Computed values

HSE06-D3(BJ)//r2SCAN+rVV10 gives the reaction N-H* + B2H6 → N-B2H5* + H2 (first ligand exchange) on β-Si3N4(0001) terminated with 6.0 NH2 and 6.0 NH groups per nm² (lateral cell area of 1.50 nm²) (remark: not checked against measurements) an adsorption energy before reaction (negative if bound) of -0.35 eV and a reaction energy (from the separated reactants to the separated products, at the best site found) of -1.31 eV.
HSE06 gives the Si self-interstitial (Si_i) in alpha-quartz SiO2 (total magnetic moment 0 μB for q = +2 and 1 μB for q = +1, metastable configuration at q = +1) (remark: other motions may carry the capture; one vibration describes it poorly; such barriers missed their lab check, and real ones can be far lower) a Marcus capture barrier (hole capture at charge +1) of 1.64 eV.
r2SCAN + dilute-defect thermodynamics predicts that Ru on the Al site (RuAl) in AlRu (Pm-3m) (remark: not checked against measurements; uses lower magnetic states in which it wasn't relaxed) has an effective (Arrhenius) formation energy at 300 °C (stoichiometric crystal) of 0.96 eV, an effective (Arrhenius) formation energy at 300 °C (0.2 at.% excess Al) of 1.92 eV and an effective (Arrhenius) formation energy at 300 °C (0.2 at.% excess Ru) of 0.00 eV.
a mean-field microkinetic model on optB88-vdW//rev-vdW-DF2 (worse than guessing on published processes) predicts that thermal ALD of Rh on Rh(111) from Rh(MeCp)(chd), then HI, then H2 (doses: 10 Pa for 2 s then 100 Pa for 10 s then 100 Pa for 10 s, with 5 s purges, chd: 1,3-cyclohexadiene) (remark: this model missed its lab check; the model has no sink for the precursor's carbon, so any that stays limits growth) has a lowest temperature of the ALD window (scanned from 50 to 400 °C) of 375 °C.